DFT results

CaAgInSe3 (Cm) by HSE06 with spin-orbit coupling where it matters, averaged at 300 K, over all directions => ⟨m$_{h}$*⟩ (HSE06) 0.76 m0